Computed values

Formula & Space group & expt. & Functional & Longitudinal velocity of sound [km s⁻¹] & Transverse sound speed c$_T$ [km s⁻¹] & T$_D$ [K] \\
\hline
hcp zirconium & - & longitudinal speed of sound 4650 m/s (hexagonal, 298 K), transverse speed of sound 2250 m/s (hexagonal, 298 K), Debye temperature 291 K (calorimetric, low-temperature limit) & PBE & 4.65 & 2.32 & 269 \\
fluorite-type LuH2 & Fm-3m & Debye temperature 361 K & MS2 & 4.47 & 2.60 & 391 \\